Computed values

At the DD-PBE0 on HSE06 geometries level, interstitial W in wurtzite GaN [P63mc] (charge +1, spin 1/2, about Cs symmetry, nucleus: W with 3 N at 1.81 to 2.16 Å and 4 Ga at 2.34 to 2.71 Å, part of the defect and with the most spin) shows a ∫(ρ↑ − ρ↓) dV over the atom's Voronoi cell of 0.615 electrons.